First-principles data

At the PET-MAD (a learned potential) level, Si hopping along Si⁰-Ge(for Si³⁺)-O at a Si(001)/SiO2 interface, model A (entry 1: Si-Si 2.39 Å, Si-O-Si 118°) shows a formation energy relative to the atom in crystalline Si of 3.66 eV and an energy change in the hop of -0.499 eV.
According to PET-MAD (a learned potential), the -4%-strained Ni(1 ML)/Cu(111) surface with adsorbed oxygen has a O adsorption energy at 1/4 ML of -3.64 eV, a O adsorption energy from 1/4 to 1/2 ML of -2.46 eV, a O adsorption energy from 1/2 to 1 ML of -0.659 eV and a upright O vibration at 1/4 ML of 560 cm⁻¹.
At the a tunnelling model on HSE06 with spin–orbit coupling level, Ga for Si in the film (site 10, with 6 Ti and 2 Si as neighbours) at a contact of amorphous Ti0.50Si0.50 on Si, sample 15 shows a log10 of the contact resistivity in Ω cm² of -8.62.
At the r2SCAN (VASP, relaxed) level, the S-for-Si substitution in layer 1 of a-Ti0.50(Si,Ge)0.50/Si0.5Ge0.5 interface sample 11 (site 1, NN: 2 Ge + 2 Si) shows a segregation energy from the bulk of -1.45 eV, a shift of the electron barrier of -0.107 eV and a volume added by the dopant of -0.559 Å³.
According to r2SCAN (VASP), the +0.8%-strained Al(1 ML)/Ir(111) surface with adsorbed oxygen has a O adsorption energy at 1/4 ML of -5.03 eV, a O adsorption energy from 1/4 to 1/2 ML of -5.08 eV, a O adsorption energy from 1/2 to 1 ML of -5.34 eV, a change in work function at 1/4 ML of 0.12 eV and a upright O vibration at 1/4 ML of 491 cm⁻¹.
At the r2SCAN level, a Σ9(114) grain boundary in Cu with C at interstitial site 1 shows a segregation energy per defect of -0.204 eV, a boundary energy of 0.612 J/m², an excess volume of 0.439 Å and a specific resistance of 0.4029 fΩ m².
According to LDA (SIESTA, unrelaxed, minimal basis), the (10-12) ruthenium grain boundary containing a substitutional sulfur impurity at its compact site has a specific resistance of 0.5217 fΩ m².
At the r2SCAN (CP2K, on a learned potential's structure) level, the Sb hop via Si2+–O–Si3+ (rough Si(001)/SiO2 interface, crossing 30, θ(Si–O–Si) = 171°, ε = +6.0%) shows an energy change in the hop of -0.0822 eV and a migration barrier of 1.37 eV.
According to PET-MAD (a learned potential), the pristine Σ9(221) Mo GB has a boundary energy of 2.01 J/m² and an excess volume of 0.199 Å.
At the PET-MAD (a learned potential) level, a Σ7(123) grain boundary in Ir with Cl for its tight atom shows a segregation energy per defect of -1.51 eV and an excess volume of 0.937 Å.
At the r2SCAN (our DFT code, relaxing) level, a (20-23) grain boundary in Ru with C in hole 1 shows a segregation energy per defect of -1.33 eV, an excess volume of 0.352 Å and a specific resistance of 0.6656 fΩ m².
At the PET-MAD (a learned potential) level, phosphorus diffusion via the O–Si⁴⁺–O path around site 28 (∠Si–O–Si = 142° and 130°) in Si(110)/SiO2 interface model C strained by +5.0% shows a formation energy relative to the atom in crystalline Si of 4.67 eV and an energy change in the hop of -1.23 eV.
At the PET-MAD (a learned potential) level, the Si(110)/SiO2 interfacial C hop (model D, path CH2–Si⁴⁺–CH2 around site 25, CH2 in place of O, θ(Si–O–Si) = 141°, 127°) at strain ε = -0.6% shows an energy change in the hop of 3.04 eV and a migration barrier of 4.01 eV.
At the PET-MAD (a learned potential) level, a Σ7(123) grain boundary in Ir, second form shows a boundary energy of 1.73 J/m² and an excess volume of 0.388 Å.
According to PET-MAD (a learned potential, grain ang: 18, relaxed ang: 12), a (11-24) grain boundary in Ru, second form has a boundary energy of 1.78 J/m² and an excess volume of 0.231 Å.
According to HSE06 (VASP), the +1.2%-strained Pd(1 ML)/Ru(0001) surface with adsorbed oxygen has a O adsorption energy at 1/4 ML of -0.543 eV, a O adsorption energy from 1/4 to 1/2 ML of 0.115 eV and a change in work function at 1/4 ML of 1.11 eV.